At the ωB97X-D3(BJ) level, the encounter complex in the gas-phase protolytic reaction of Ru(OH)2Cl2 with H2O yielding Ru(OH)3Cl and HCl (singlet state) shows a Ru-Cl distance (bond that the reaction breaks) of 2.21 Å, a Ru-Cl Mayer bond order (bond that the reaction breaks) of 0.95, a H-O distance (bond that the reaction breaks) of 0.97 Å, a H-O Mayer bond order (bond that the reaction breaks) of 0.95, a Ru-O distance (bond that the reaction forms) of 2.18 Å and a Ru-O Mayer bond order (bond that the reaction forms) of 0.37. According to ωB97X-D3(BJ), the vapour-phase ligand metathesis Ru(CH2CHCH2)2(1,5-C8H12) + AlCl3 → Ru(CH2CHCH2)Cl(1,5-C8H12) + Al(CH2CHCH2)Cl2 (cod: 1,5-cyclooctadiene) has a Ru-Cl distance (new bond in the first product) of 2.35 Å, a Ru-Cl Mayer bond order (new bond in the first product) of 0.82, a Hirshfeld charge on the Ru in the first product of 0.41 e, a Al-C distance (new bond in the second product) of 1.94 Å, a Al-C Mayer bond order (new bond in the second product) of 1.52 and a Hirshfeld charge on the Al in the second product of 0.48 e. According to ωB97X-D3(BJ), the gas-phase ligand-exchange reaction RuF5 + Al(CH3)2Cl → RuClF4 + Al(CH3)2F has a Ru-Cl distance (new bond in the first product) of 2.14 Å, a Ru-Cl Mayer bond order (new bond in the first product) of 1.23, a Hirshfeld charge on the Ru in the first product of 0.91 e, a Al-F distance (new bond in the second product) of 1.67 Å, a Al-F Mayer bond order (new bond in the second product) of 1.06 and a Hirshfeld charge on the Al in the second product of 0.65 e. At the ωB97X-D3(BJ) level, the gas-phase insertion RuCl2(CO)3 + SiCl2 → Ru(SiCl3)Cl(CO)3 shows a Ru-Cl distance (broken bond, in the product) of 3.62 Å, a Ru-Cl Mayer bond order (broken bond, in the product) of 0.04, a Ru-Si distance (new bond in the product) of 2.28 Å, a Ru-Si Mayer bond order (new bond in the product) of 1.09, a Si-Cl distance (new bond in the product) of 2.05 Å and a Si-Cl Mayer bond order (new bond in the product) of 1.18.